{"compound": "BaPd2S4", "space_group": "P21/m", "system": "Sb substituting for S (next to 1 S), 1 in 16", "method": "r²SCAN", "net μ_spin per cell [μ_B]": 1, "max. atomic spin moment m_s [μ_B]": 0.249}
{"compound": "Br₄Cl₂Rb₂Te", "space_group": "I4/m", "system": "Sb replacing Te, substituted fraction x = 1/4", "method": "LDA", "remark": "doubtful: the moment doesn't fit the electron count, so bands are partly filled on this k-mesh", "net μ_spin per cell [μ_B]": 0.698, "max. atomic spin moment m_s [μ_B]": 0.116}
{"compound": "karrooite (magnesium dititanate)", "space_group": "Cmcm", "system": "Zn replacing Ti, substituted fraction x = 1/12", "method": "GGA-PBEsol", "net μ_spin per cell [μ_B]": 2, "max. atomic spin moment m_s [μ_B]": 0.400}
{"compound": "h-barium metatitanate", "system": "Bi replacing Ti (site 1 of 2), substituted fraction x = 1/6", "method": "r²SCAN", "net μ_spin per cell [μ_B]": 1, "max. atomic spin moment m_s [μ_B]": 0.167}
{"compound": "langasite-type Mn₃O₁₄P₂Pb₃Te", "system": "neutral Te-on-Pb antisite defect, 46-atom host supercell", "method": "r²SCAN", "remark": "not the ground state", "net μ_spin per cell [μ_B]": 30, "max. atomic spin moment m_s [μ_B]": 4.236}
{"compound": "Ag₂SiTe₄Zn", "space_group": "I-4", "system": "Sb replacing Si, 12.5% Sb doping", "method": "GGA-PBEsol", "remark": "doubtful", "net μ_spin per cell [μ_B]": 0.235, "max. atomic spin moment m_s [μ_B]": 0.023}
{"compound": "Ir₂SnU₂", "space_group": "P4/mbm", "system": "neutral vacant Sn site, 30-atom host supercell", "method": "rVV10", "remark": "doubtful", "net μ_spin per cell [μ_B]": 12.7}
{"compound": "M'-yttrium orthotantalate", "space_group": "P2/c", "system": "Ru replacing Ta, substituted fraction x = 1/4", "method": "LDA", "net μ_spin per cell [μ_B]": 3, "max. atomic spin moment m_s [μ_B]": 1.800}
{"compound": "perovskite potassium vanadium trifluoride", "system": "Sr replacing K, substituted fraction x = 1/8", "method": "TM", "remark": "not the ground state; doubtful: the moment doesn't fit the electron count, so bands are partly filled on this k-mesh", "net μ_spin per cell [μ_B]": 24.48, "max. atomic spin moment m_s [μ_B]": 2.673}
{"compound": "Co₃Ga₂Gd", "space_group": "P6/mmm", "system": "neutral vacant Gd site (6-fold site), 36-atom host supercell", "method": "r²SCAN", "remark": "doubtful", "net μ_spin per cell [μ_B]": 58.78}
{"compound": "corundum-type diindium trioxide", "system": "Cu replacing In, substituted fraction x = 1/12", "method": "TASK", "net μ_spin per cell [μ_B]": 2, "max. atomic spin moment m_s [μ_B]": 0.927}
{"compound": "Na2SiTeO6", "space_group": "R3", "system": "Ta substituting for Te, 1 in 4", "method": "r2SCAN+D3(BJ)", "net μ_spin per cell [μ_B]": 1, "max. atomic spin moment m_s [μ_B]": 0.130}
{"compound": "cubic Y2O3", "space_group": "Ia-3", "system": "Cd substituting for Y (site 1 of 2), 1 in 16", "method": "TASK", "net μ_spin per cell [μ_B]": 1, "max. atomic spin moment m_s [μ_B]": 0.118}
{"compound": "Fe₃MnSe₄", "space_group": "P-42m", "system": "Au replacing Mn, substituted fraction x = 1/4", "method": "HSE06", "net μ_spin per cell [μ_B]": 2, "max. atomic spin moment m_s [μ_B]": 3.864}
{"compound": "AsCsMn", "space_group": "P4/nmm", "system": "neutral vacant Cs site, 24-atom host supercell", "method": "GGA-PBEsol", "net μ_spin per cell [μ_B]": 0.000, "max. atomic spin moment m_s [μ_B]": 3.262}
{"compound": "CuBC₄N₄ (copper(I) tetracyanoborate)", "space_group": "P-43m", "system": "Zn replacing N, substituted fraction x = 1/16", "method": "rMS-RPBEl", "net μ_spin per cell [μ_B]": 3, "max. atomic spin moment m_s [μ_B]": 0.900}
{"compound": "GeSe₂ (germanium(IV) selenide)", "space_group": "Fdd2", "system": "Re replacing Ge (site 1 of 2), substituted fraction x = 1/12", "method": "TM", "net μ_spin per cell [μ_B]": 1, "max. atomic spin moment m_s [μ_B]": 0.634}
{"compound": "AlCrHfRu", "space_group": "F-43m", "system": "neutral vacant Al site, 32-atom host supercell", "method": "TM", "remark": "doubtful: the moment doesn't fit the electron count, so bands are partly filled on this k-mesh", "net μ_spin per cell [μ_B]": 25.66, "max. atomic spin moment m_s [μ_B]": 3.040}
{"compound": "CsF₆LaPb", "space_group": "P3", "system": "neutral vacant F site (8-fold site), 27-atom host supercell", "method": "r2SCAN+rVV10", "net μ_spin per cell [μ_B]": 1, "max. atomic spin moment m_s [μ_B]": 0.117}
{"compound": "H₄O₄P₂Zn", "space_group": "Pmma", "system": "neutral vacant Zn site, 44-atom host supercell", "method": "r2SCAN+D3(BJ)-ATM", "net μ_spin per cell [μ_B]": 1.997, "max. atomic spin moment m_s [μ_B]": 0.315}
{"compound": "As₄Cd₂Ge", "space_group": "Pnma", "system": "Mo replacing Cd, substituted fraction x = 1/8", "method": "PBEsol+SOC", "remark": "doubtful: the moment doesn't fit the electron count, so bands are partly filled on this k-mesh", "net μ_spin per cell [μ_B]": 1.278, "max. atomic spin moment m_s [μ_B]": 0.950, "largest magnitude of the atomic orbital moment μ_L [μ_B]": 0.010}
{"compound": "AlIn₂N₃", "space_group": "P3m1", "system": "neutral vacant Al site (site 2 of 2), 36-atom host supercell", "method": "LDA", "remark": "doubtful: the moment doesn't fit the electron count, so bands are partly filled on this k-mesh", "net μ_spin per cell [μ_B]": 1.973, "max. atomic spin moment m_s [μ_B]": 0.704}
{"compound": "Ca2CoTeO6", "space_group": "P21/c", "system": "neutral Ca-on-Co antisite, 40-atom cell", "method": "r²SCAN", "remark": "doubtful: the cell isn't fully relaxed", "net μ_spin per cell [μ_B]": 9, "max. atomic spin moment m_s [μ_B]": 2.639}
{"compound": "AlLa₃MnS₇", "space_group": "P6₃", "system": "Y replacing La, substituted fraction x = 1/6", "method": "r²SCAN", "remark": "not the ground state", "net μ_spin per cell [μ_B]": 10, "max. atomic spin moment m_s [μ_B]": 4.391}
{"compound": "F₄H₄O₂RbV", "space_group": "C2/c", "system": "neutral vacant F site (site 1 of 2), 24-atom host supercell", "method": "r²SCAN", "net μ_spin per cell [μ_B]": 5, "max. atomic spin moment m_s [μ_B]": 2.219}
{"compound": "tausonite (strontium titanium trioxide)", "system": "Hf replacing Sr, substituted fraction x = 1/8", "method": "GGA-PBEsol", "remark": "doubtful: the cell's symmetry or starting geometry may have kept it from a lower structure", "net μ_spin per cell [μ_B]": 0.227, "max. atomic spin moment m_s [μ_B]": 0.020}
{"compound": "akimotoite (magnesium metasilicate)", "system": "Co replacing Mg, substituted fraction x = 1/8", "method": "WC", "net μ_spin per cell [μ_B]": 3, "max. atomic spin moment m_s [μ_B]": 2.573}
{"compound": "Ru₃Sn₇", "space_group": "Im-3m", "system": "Fe replacing Sn (7-fold site), substituted fraction x = 1/28", "method": "GGA-PBEsol", "remark": "doubtful: the moment doesn't fit the electron count, so bands are partly filled on this k-mesh", "net μ_spin per cell [μ_B]": 3.25, "max. atomic spin moment m_s [μ_B]": 2.871}
{"compound": "stishovite (silicon(IV) oxide)", "system": "P replacing Si, substituted fraction x = 1/8", "method": "TASK", "net μ_spin per cell [μ_B]": 1, "max. atomic spin moment m_s [μ_B]": 0.425}
{"compound": "MoO₁₁Ta₂W", "space_group": "R3m", "system": "Zr replacing Ta (site 2 of 2), substituted fraction x = 1/4", "method": "r2SCAN+rVV10", "net μ_spin per cell [μ_B]": 0.998, "max. atomic spin moment m_s [μ_B]": 0.274}
{"compound": "MgGaSnN3", "space_group": "Cc", "system": "neutral Mg-on-Sn antisite, 36-atom cell", "method": "GGA-PBEsol", "remark": "doubtful: the moment doesn't fit the electron count, so bands are partly filled on this k-mesh", "net μ_spin per cell [μ_B]": 1.762, "max. atomic spin moment m_s [μ_B]": 0.368}
{"compound": "AgAuK₂O₄", "space_group": "Pm", "system": "Hg replacing Ag, substituted fraction x = 1/4", "method": "GGA-PBEsol", "net μ_spin per cell [μ_B]": 1, "max. atomic spin moment m_s [μ_B]": 0.237}